Computed values

Q: What does HSE06 give for a nanosheet of Sc2CF2?
A: The valence band maximum below the vacuum level is 5.26 eV.